Calculated properties

a Si dangling bond (backed by one Ge, one O and one Si) with added SH near the interface of HfO2/SiO2 on Si0.5Ge0.5(001) strained to Si, 0.6 Å into the Si0.5Ge0.5 from interface 1, the upper (001) face of Si0.5Ge0.5 against SiO2
functional: HSE06
remark: one site in one model; the site was built around H, so may be tight; a lower structure may be missing; not checked against measurements
passivation reaction energy (negative if exothermic) exchanging atoms with orthorhombic S8 and H2 molecules (Fermi level at mid-gap of Si0.5Ge0.5): -1.41 eV
passivation ΔE (exothermic negative) for reaction with H$_{2}$S giving off 1/2 H$_{2}$, Fermi level at gap center of Si$_{0.5}$Ge$_{0.5}$: -0.98 eV

C dangling bond (backed by three Si) with added SH near the interface of Al2O3 on 4H-SiC(0001), depth 1.1 Å in the 4H-SiC, Al$_{2}$O$_{3}$ on C-face (000-1), interface 2
functional: HSE06
remark: one site in one model; the site was built around H, so may be tight; a lower structure may be missing; the passivant also bonds to other atoms; a nearby site is lower; a lower state of another sort isn't counted; its depth differs with its charge; not checked against measurements
passivation reaction energy (negative if exothermic) exchanging atoms with orthorhombic S8 and H2 molecules (Fermi level at mid-gap of 4H-SiC): 1.80 eV
ΔE$_{pass}$ for H$_{2}$S → 1/2 H$_{2}$ passivation (exothermic < 0), E$_{F}$ at midgap of 4H-SiC: 2.23 eV

Si dangling bond (backed by three O) with added SH near the interface of SiO2 on Si0.75Ge0.25(110) strained to Si, 4.3 Å from interface 2 on the amorphous SiO$_{2}$ side
functional: HSE06
remark: one site in one model; the site was built around H, so may be tight; a lower structure may be missing; not checked against measurements
passivation reaction energy (negative if exothermic) exchanging atoms with orthorhombic S8 and H2 molecules (Fermi level at mid-gap of Si0.75Ge0.25): -2.15 eV
passivation ΔE (exothermic negative) for reaction with H$_{2}$S giving off 1/2 H$_{2}$, Fermi level at gap center of Si$_{0.75}$Ge$_{0.25}$: -1.73 eV